Calculated properties

N on O's site in a stack of monoclinic ZrO<sub>2</sub>(010) between TiN(001) electrodes with 5.5 more O per nm², 0.7 Å from the terminating plane of the electrode at interface 1, local bonding 1 Ti + 2 Zr, density per area 9.2×10¹³ cm⁻²; r2SCAN (remark: one site in one model; the defect moves or rebonds away from this site; includes another atom's leaving its site; includes a wider rearrangement of the stack; only its sign was checked against measurements); Δφ<sub>bn</sub> (positive if EWF rises) 0.03 eV
Cl_O in the Ti<sub>3</sub>AlC(001)–m-HfO<sub>2</sub>(001)–Ti<sub>3</sub>AlC(001) capacitor stack, 2.2 Å from the terminating plane of the electrode at interface 1, local bonding 2 Hf + 1 Ti, density per area 7.5×10¹³ cm⁻²; PBEsol (remark: one site in one model; the defect moves or rebonds away from this site; another form of the defect shifts it differently; the oxide holds a little charge at the Fermi level; only its sign was checked against measurements); Δφ<sub>bn</sub> (positive if EWF rises) -0.01 eV
interstitial B in a stack of amorphous SiO<sub>2</sub> sandwiched between Mo(110) electrodes, with an excess of 1.8 O per nm², 1.7 Å from the outermost electrode layer at interface 1, areal density 8.9×10¹³ cm⁻²; r2SCAN (remark: one site in one model; includes a wider rearrangement of the stack; another form of the defect shifts it differently; only its sign was checked against measurements); Δφ<sub>bn</sub> (positive if EWF rises) -0.27 eV
O on N's site in a stack of monoclinic HfO2(010) between TiN(001) electrodes with 3.7 more O per nm², in the electrode's outer plane at interface 1, at a site bonded to 5 Ti, 9.4×10¹³ per cm²; LAK (remark: one site in one model; only its sign was checked against measurements); Δφ<sub>bn</sub> (positive if EWF rises) -0.02 eV
O on N's site in a stack of monoclinic HfO2(001) between TaN(001) electrodes, in the electrode's outer plane at interface 1, at a site bonded to 5 Ta, 7.5×10¹³ per cm²; HSE06 (remark: one site in one model; only its sign was checked against measurements); Δφ<sub>bn</sub> (positive if EWF rises) -0.05 eV
N on O's site in a stack of amorphous SiO2 between Pt(111) electrodes, 1.3 Å from the electrode's outer plane at interface 1, at a site bonded to 2 Pt + 1 Si, 9.9×10¹³ per cm²; LAK (remark: one site in one model; run without spin; only its sign was checked against measurements); Δφ<sub>bn</sub> (positive if EWF rises) -0.15 eV
interstitial O in a stack of amorphous Al2O3 between TiN(001) electrodes, 2.0 Å from the electrode's outer plane at interface 2, 8.6×10¹³ per cm²; HSE06 (remark: one site in one model; includes a wider rearrangement of the stack; only its sign was checked against measurements); Δφ<sub>bn</sub> (positive if EWF rises) 0.07 eV
an O vacancy in a stack of amorphous Al2O3 between TaN(001) electrodes with 4.8 more O per nm², 2.0 Å from the electrode's outer plane at interface 2, at a site bonded to 1 Al + 1 Ta, 8.0×10¹³ per cm²; HSE06 (remark: one site in one model; only metastable here; includes a wider rearrangement of the stack; only its sign was checked against measurements); Δφ<sub>bn</sub> (positive if EWF rises) 0.04 eV
H at the position of one O atom in amorphous Al<sub>2</sub>O<sub>3</sub> between Ru(0001) electrodes, 1.1 Å from the terminating plane of the electrode at interface 1, local bonding 2 Al + 1 Ru, density per area 10.5×10¹³ cm⁻²; HSE06 (remark: one site in one model; the defect moves or rebonds away from this site; run without spin; only its sign was checked against measurements); Δφ<sub>bn</sub> (positive if EWF rises) -0.52 eV
interstitial H in a stack of orthorhombic Hf0.5Zr0.5O2 between TiN(111) electrodes, within the electrode, d = 2.6 Å from interface 1, 6.3×10¹³ cm^-2; LAK (remark: one site in one model; the oxide holds a little charge at the Fermi level; only its sign was checked against measurements); Δφ<sub>bn</sub> (positive if EWF rises) 0.00 eV
V_O in an a-SiO<sub>2</sub> stack with Ru(0001) electrodes on both sides and 1.1 excess O/nm², site in the amorphous SiO<sub>2</sub> film with 2 Si bonds, 3.8 Å from the electrode's outermost plane at interface 1, 10.5×10¹³ cm⁻²; HSE06 (remark: one site in one model; run without spin; only its sign was checked against measurements); Δφ<sub>bn</sub> (positive if EWF rises) 0.08 eV
interstitial O in an Mo(110)-electroded amorphous Al<sub>2</sub>O<sub>3</sub> stack with an areal O excess of 6.2 nm⁻², z = 3.5 Å from the electrode's outer plane, interface 1, within a-Al<sub>2</sub>O<sub>3</sub>, 8.9×10¹³ cm⁻²; HSE06 (remark: one site in one model; the defect moves or rebonds away from this site; only its sign was checked against measurements); Δφ<sub>bn</sub> (positive if EWF rises) 0.30 eV
O in place of N in the a-SiO<sub>2</sub> stack between TaN(001) electrodes, with an added 4.0 O/nm², within the electrode, d = 3.5 Å from interface 2, site with 6 Ta bonds, 8.0×10¹³ cm^-2; HSE06 (remark: one site in one model; the defect moves or rebonds away from this site; only its sign was checked against measurements); Δφ<sub>bn</sub> (positive if EWF rises) -0.04 eV
Al on W's site in a stack of monoclinic HfO2(010) between W(110) electrodes, in the electrode's outer plane at interface 1, at a site bonded to 2 O + 8 W, 9.4×10¹³ per cm²; LAK (remark: one site in one model; includes another atom's leaving its site; another form of the defect shifts it differently; includes a wider rearrangement of the stack; only its sign was checked against measurements); Δφ<sub>bn</sub> (positive if EWF rises) 0.11 eV
interstitial F in a stack of amorphous SiO2 between TiN(001) electrodes with 1.7 more O per nm², 2.0 Å from the electrode's outer plane at interface 1, 8.6×10¹³ per cm²; r2SCAN (remark: one site in one model; only its sign was checked against measurements); Δφ<sub>bn</sub> (positive if EWF rises) 0.28 eV
Si at the position of one Hf atom in amorphous HfO<sub>2</sub> between Pt(111) electrodes, site in the amorphous HfO<sub>2</sub> film with 6 O bonds, 3.2 Å from the electrode's outermost plane at interface 1, 9.9×10¹³ cm⁻²; HSE06 (remark: one site in one model; another form of the defect shifts it differently; run without spin; only its sign was checked against measurements); Δφ<sub>bn</sub> (positive if EWF rises) 0.52 eV